- MnCoSb (Fm-3m, #225): r2SCAN bulk modulus B_0 101 GPa
- Sr2Pd2Zn3 (C2/m): r2SCAN bulk modulus B_0 58 GPa